Calculated properties

- amorphous HfO2 at 6.7 OH·nm⁻² bearing the O-Co(C5H5)* species left when Cp2Co reacts with O-H* and gives off C5H6, reaction Co(C5H5)* + H2 → CoH* + CpH, simulation cell cross-section 1.19 nm²: r²SCAN+rVV10 (remark: not checked against measurements; a spin crossing wasn't calculated; its electronic state is in doubt; one patch of a glass that a learned potential made; the precursor's own reaction is doubtful; the reference surface relaxed to a lower form) ETS − E(separated reactants) 1.21 eV
- bare (110) face of tungsten, reaction MoO2(acac)2 → C10H13MoO6* + H* (by C-H scission; MoO2(acac)2 = bis(acetylacetonato)dioxomolybdenum) at a full inhibitor layer of acetylacetone (enol) (bound by Hacac → C5H7O2* + ½ H2; 2.7 per nm²), simulation cell cross-section 1.48 nm²: r²SCAN+rVV10 (remark: not checked against measurements) ETS − E(separated reactants) 0.53 eV, activation barrier relative to the adsorbed state 1.45 eV, change in transition-state energy due to the inhibitor (inhibited − uninhibited, most favorable site on each) 6.84 eV, E(adsorbed products) − E(separated reactants) 0.12 eV